DFT results

Q: What does DFT (LDA) give for CsRbAs2F8 in C2 (remark: doubtful)?
A: The harmonic mean of the directional hole effective masses is 5.338 m0.

Task: estimate the PBEsol+U+SOC result for YHBr2 in P63/mmc.
Answer: harmonic mean of the directional hole effective masses 1.059 m0

Task: estimate the mBEEF result for NaLi2As in Fm-3m.
Answer: harmonic mean of the directional hole effective masses 0.342 m0

Q: What does SCAN give for Fr4ZnAsP in R3m?
A: The harmonic mean of the directional hole effective masses is 1.058 m0.

Q: What does DFT-PBEsol give for B7NP6 in I-4m2?
A: The harmonic mean of the directional hole effective masses is 0.315 m0, the VRH shear modulus G is 139.2 GPa, the E_Hill is 333.0 GPa, the elastic tensor component C11 is 421.2 GPa and the elastic tensor component C12 is 32.69 GPa.

Task: estimate the mTASK result for HgAlSeBr in Cm.
Answer: harmonic mean of the directional hole effective masses 1.307 m0

Task: estimate the DFT-r2SCAN result for Ba2SeS2 in Cmc21 (remark: doubtful).
Answer: harmonic mean of the directional hole effective masses 0.710 m0

Task: estimate the MGGAC result for Au2CdSiSe2Te2 in Fmm2 (remark: doubtful).
Answer: harmonic mean of the directional hole effective masses 0.206 m0

Task: estimate the r2SCAN+D3(BJ) result for TiP2O6F2 in P-3m1 (remark: doubtful).
Answer: harmonic mean of the directional hole effective masses 1.918 m0

Task: estimate the DFT (LDA) result for RbZnSbI6 in P312 (remark: doubtful).
Answer: harmonic mean of the directional hole effective masses 2.949 m0

Q: What does DFT-r2SCAN give for Na3MnH6 in R-3 (remark: doubtful)?
A: The harmonic mean of the directional hole effective masses is 6.907 m0.

Task: estimate the DFT-PBEsol result for KNa2AsO4 in I-42m (remark: doubtful).
Answer: harmonic mean of the directional hole effective masses 4.255 m0

Q: What does DFT-PBEsol give for LuSc2Ga2N5 in R-3m?
A: The harmonic mean of the directional hole effective masses is 0.581 m0, the VRH shear modulus G is 97.20 GPa, the E_Hill is 252.6 GPa, the elastic tensor component C11 is 395.9 GPa and the elastic tensor component C12 is 137.9 GPa.

Q: What does TASK give for K3H2F in P-3m1 (remark: doubtful)?
A: The harmonic mean of the directional hole effective masses is 3.711 m0.

Task: estimate the r2SCAN+D4 result for LiHTe in Ama2.
Answer: harmonic mean of the directional hole effective masses 0.628 m0

Q: What does r2SCAN+rVV10+SOC give for CsSn2F5 in I4/mmm?
A: The harmonic mean of the directional hole effective masses is 1.036 m0.

Task: estimate the DFT-r2SCAN result for KNaLi2Se2 in P4mm (remark: doubtful).
Answer: harmonic mean of the directional hole effective masses 0.803 m0

Q: What does DFT-PBEsol give for CsK3Cl4 in Cmmm (remark: doubtful)?
A: The harmonic mean of the directional hole effective masses is 1.708 m0.

Task: estimate the DFT (LDA) result for Al2In2PAsSb2 in Fmm2 (remark: doubtful: the gap is so narrow that the bands may be inverted).
Answer: harmonic mean of the directional hole effective masses 0.096 m0

Task: estimate the HISS result for In4GaAs2Sb3 in R3m (remark: doubtful: the gap is so narrow that the bands may be inverted).
Answer: harmonic mean of the directional hole effective masses 0.080 m0

Task: estimate the optB86b-vdW result for Zn6SeTe5 in P-4m2.
Answer: harmonic mean of the directional hole effective masses 0.199 m0

Q: What does DFT-PBEsol give for K2RbNbO4 in I-4 (remark: doubtful)?
A: The harmonic mean of the directional hole effective masses is 4.011 m0.

Q: What does mBEEF give for Zn2GeSiSb2As2 in C2?
A: The harmonic mean of the directional hole effective masses is 0.107 m0 and the ΔH_mix relative to Zn2GeSiAs4 (I-4) and Zn2GeSiSb4 (I-4) is 32.01 meV atom⁻¹.

Task: estimate the rMGGAC result for AgH4MoNO4 in I-4 (remark: doubtful).
Answer: harmonic mean of the directional hole effective masses 6.874 m0

Q: What does DFT-r2SCAN give for Cu2MgGeSe4 in I-42m?
A: The harmonic mean of the directional hole effective masses is 0.256 m0.

Task: estimate the DFT-r2SCAN result for CsRb2Au3P2 in R-3m.
Answer: harmonic mean of the directional hole effective masses 0.666 m0

Task: estimate the DFT-r2SCAN result for Ca2VO3 in Immm (remark: doubtful).
Answer: harmonic mean of the directional hole effective masses 4.956 m0

Task: estimate the SCAN result for Sn2Si3Ge3 in Cm.
Answer: harmonic mean of the directional hole effective masses 0.089 m0

Task: estimate the MS2 result for Rb4Se3S in P3m1.
Answer: harmonic mean of the directional hole effective masses 1.234 m0

Q: What does optB88-vdW give for SrTiN2 in I-42d?
A: The harmonic mean of the directional hole effective masses is 1.356 m0, the VRH shear modulus G is 24.37 GPa, the E_Hill is 67.63 GPa, the elastic tensor component C11 is 224.8 GPa, the elastic tensor component C12 is 68.56 GPa and the elastic tensor component C13 is 83.05 GPa.

Task: estimate the DFT-r2SCAN result for NaCuS in P63/mmc.
Answer: harmonic mean of the directional hole effective masses 0.299 m0

Task: estimate the DFT-PBEsol result for Zr3Pd4Sb4 in I-42m.
Answer: harmonic mean of the directional hole effective masses 0.599 m0, VRH shear modulus G 46.16 GPa, E_Hill 122.1 GPa, elastic tensor component C11 165.2 GPa and elastic tensor component C12 91.30 GPa